First-principles data

At the r²SCAN level, a substitutional C impurity at the N site neighboring a substitutional C impurity at the Si site in β-Si₃N₄ (charge +1, on the N site with 3 Si at 1.73 Å, atom: Si with 3 N at 1.72 to 1.74 Å and 1 C at 1.93 Å, 1.9 Å from the defect) shows a net Bader charge on Si in the ground state of 3.00 e and a shift in the QTAIM atomic charge of Si from its value in the defect-free crystal of -0.08 e. At the r2SCAN on r2SCAN+rVV10 geometries level, a Si atom (in Cl3Si; bonded to 3 Cl, and to Si of the surface) of reacted SiCl4 (split into Cl3Si (on Si) and Cl (on Si)) on bare (100)-oriented silicon surface with asymmetric dimers in a primitive (2×2) pattern (surface concentration Γ = 0.85 nm⁻²) (remark: other products may be lower) shows a Si Bader charge (ground state) of 1.82 e, a net Bader charge of the core-ionized silicon atom, core-hole charge included of 1.31 e and a gain in QTAIM electron population of the adsorbate due to the core hole (exaggerates the charge transfer) of 0.52. According to r2SCAN (VASP), Si_Al at the (111) APB in Al₃Sc in Pm3̄m, #221 (1/2[11̄0] translation across the fault plane) has a silicon Bader net charge at the nearest site to the fault plane of -1.6 e, a minimum Si–Al separation for the site nearest the fault plane of 2.754 Å, an off-center displacement of Si at the site closest to the fault plane of 0.04 Å, a QTAIM charge of Si at a site remote from the fault of -1.6 e, a distance from Si to its nearest Sc neighbor in the bulk-like region far from the fault of 2.817 Å and a distance of the Si atom from its ideal site in the bulk-like region far from the fault of 0.00 Å. At the r²SCAN level, a substitutional O impurity at the C site neighboring O in an interstitial position in 4H-SiC in P6₃mc, #186 (4H polytype, +2 charge state, C site with 4 Si neighbors at 1.88–1.90 Å) shows a QTAIM charge of a single Si atom 1.3 Å away from the defect centre of 2.91 e, a QTAIM charge of a single Si atom 2.2 Å away from the defect centre of 2.64 e, an avg. Bader charge (2 Si sites, 2.5 Å from defect center) of 2.81 e, a QTAIM charge of a single C atom 2.6 Å away from the defect centre of -1.51 e, an avg. Bader charge (2 C sites, 2.7 Å from defect center) of -2.75 e and an avg. Bader charge (2 C sites, 3.0 Å from defect center) of -2.71 e. According to r²SCAN, a substitutional C impurity at the Si site neighboring a substitutional N impurity at the O site in alpha-quartz SiO₂ in P3₂21, #154 (in the q = -1 charge state) has a QTAIM charge of a single Si atom 3.9 Å away from the defect centre of 3.23 e. At the r2SCAN on r2SCAN+rVV10 geometries level, a surface Si atom (bonded to 3 Co and 2 Si, and to Cl of the adsorbate; level with the adsorbate-free surface's top heavy atom; one of 2 alike) beside reacted SiCl4 (split into Cl2Si (on Co) and 2 × Cl (on Co and Si)) on adsorbate-free (111) surface of CoSi₂ with Si/Co/Si as its top three atomic layers (surface concentration Γ = 0.91 nm⁻²) (remark: other products may be lower) shows a Si Bader charge (ground state) of 0.92 e and a net Bader charge of the core-ionized silicon atom, core-hole charge included of -0.07 e. According to r²SCAN, an O vacancy defect neighboring an O vacancy defect in sinoite (Si₂N₂O) (in the q = 0 charge state) (remark: the vacancy's electrons may be shared out unevenly) has an avg. Bader charge (2 Si sites, 1.8 Å from defect center) of 2.29 e, an avg. Bader charge (2 N sites, 2.0 Å from defect center) of -2.29 e, an avg. Bader charge (2 Si sites, 2.1 Å from defect center) of 2.29 e, an avg. Bader charge (2 N sites, 2.6 Å from defect center) of -2.30 e, a QTAIM charge of a single N atom 3.1 Å away from the defect centre of -2.30 e and a QTAIM charge of a single N atom 3.2 Å away from the defect centre of -2.30 e. At the r2SCAN on r2SCAN+rVV10 geometries level, a Si atom (in C3H9Si; bonded to 3 C, and to O of the surface) of reacted SiMe3Cl (split into C3H9Si (on O) and Cl (on Hf)) on clean monoclinic HfO₂(001) surface (surface concentration Γ = 0.95 nm⁻²) (remark: the surface is metastable, as it has a lower form; other products may be lower) shows a Si Bader charge (ground state) of 2.89 e, a net Bader charge of the core-ionized silicon atom, core-hole charge included of 2.14 e and a gain in QTAIM electron population of the adsorbate due to the core hole (exaggerates the charge transfer) of 0.25. At the r²SCAN level, a Si vacancy defect in HfSiO₄ in I4₁/amd, #141 (charge -4, atom: Si with 6 O at 1.80 Å, part of the defect) shows a net Bader charge on Si in the ground state of 3.23 e and a shift in the QTAIM atomic charge of Si from its value in the defect-free crystal of 0.04 e. According to r2SCAN on r2SCAN+rVV10 geometries, a surface Si atom (bonded to 4 Ni and Si, and to Al of the adsorbate; 0.1 Å above the adsorbate-free surface's top heavy atom) beside reacted AlMe2Cl (split into CH3AlCl (on Ni and Si) and CH3 (on Si)) on clean NiSi(010) surface (indexed in Pnma with b as the shortest axis) (surface concentration Γ = 0.89 nm⁻²) (remark: the thin slab distorts; the surface is metastable, as it has a lower form; other products may be lower) has a Si Bader charge (ground state) of -0.19 e and a net Bader charge of the core-ionized silicon atom, core-hole charge included of -0.83 e. At the r2SCAN on r2SCAN+rVV10 geometries level, a surface Si atom (bonded to 2 Si and Ge, and to O of the adsorbate; 0.7 Å below the adsorbate-free surface's top heavy atom) beside intact adsorbed MeOH on clean Si₀.₅Ge₀.₅(100)-p(2×2) with buckled dimers (surface concentration Γ = 0.82 nm⁻²) (remark: one random arrangement of the alloy) shows a Si Bader charge (ground state) of 0.24 e and a net Bader charge of the core-ionized silicon atom, core-hole charge included of -0.44 e. According to r2SCAN on r2SCAN+rVV10 geometries, a Si atom (in H8NSi3; bonded to 2 H and N, and to O of the surface) of reacted trisilylamine (split into H8NSi3 (on O and Zn) and H (on Ga)) on clean amorphous InGaZnO₄ surface (surface concentration Γ = 0.86 nm⁻²) (remark: one small patch, and a learned potential made the glass; other products may be lower) has a Si Bader charge (ground state) of 2.88 e, a net Bader charge of the core-ionized silicon atom, core-hole charge included of 2.46 e and a gain in QTAIM electron population of the adsorbate due to the core hole (exaggerates the charge transfer) of 0.32. At the r²SCAN level, Si on Al's site next to interstitial H in α-Al2O3 in R-3c (charge 0, atom: Si with 1 H at 1.39 Å and 5 O at 1.75 to 1.95 Å, part of the defect) shows a net Bader charge on Si in the ground state of 3.05 e. At the r2SCAN on r2SCAN+rVV10 geometries level, a Si atom (in C3H9OSi; bonded to O and 3 C) of reacted SiMe3(OMe) (split into C3H9OSi (on Al and Ru) and CH3 (on Al and Ru)) on bare RuAl (110) substrate (surface concentration Γ = 1.00 nm⁻²) (remark: other products may be lower) shows a Si Bader charge (ground state) of 2.89 e, a net Bader charge of the core-ionized silicon atom, core-hole charge included of 2.20 e and a gain in QTAIM electron population of the adsorbate due to the core hole (exaggerates the charge transfer) of 0.39. At the r2SCAN on r2SCAN+rVV10 geometries level, a Si atom (in C2H6Si; bonded to 2 C, and to 3 Co of the surface) of reacted SiMe3Cl (split into C2H6Si (on Co), CH3 (on Co) and Cl (on Co)) on bare Co(0001) surface (surface concentration Γ = 1.19 nm⁻²) (remark: other products may be lower) shows a Si Bader charge (ground state) of 1.54 e, a net Bader charge of the core-ionized silicon atom, core-hole charge included of 0.54 e and a gain in QTAIM electron population of the adsorbate due to the core hole (exaggerates the charge transfer) of 1.38. At the r2SCAN on r2SCAN+rVV10 geometries level, a Si atom (bonded to 3 H, and to Ti of the surface) of intact adsorbed SiH4 on clean (001) face of TiSi₂ in the C54 structure (surface concentration Γ = 0.64 nm⁻²) (remark: the thin slab distorts; the surface is metastable, as it has a lower form) shows a Si Bader charge (ground state) of 1.86 e, a net Bader charge of the core-ionized silicon atom, core-hole charge included of 0.90 e and a gain in QTAIM electron population of the adsorbate due to the core hole (exaggerates the charge transfer) of 1.13.